First-principles data

r²SCAN+rVV10 predicts that the reaction C8H18O3P* + H* → OctPO3H2 at a full inhibitor layer of octylphosphonic acid (bound by OctPO3H2 + OH* → PC8H18O3* + H2O; 0.7 per nm²) on methylated amorphous SiO2 with 2.8 Si-CH3/nm² and 1.4 OH/nm² (model of SiOCH) (1.45 nm² supercell) (remark: crowded by its periodic images; one patch of a glass that a learned potential made; the saddle may be that of another motion; the slab may have a lower form) has a q_Bader of the reacting Si atom at the transition state of 3.34 e and a q_Bader of the reacting H atom at the transition state of 0.62 e.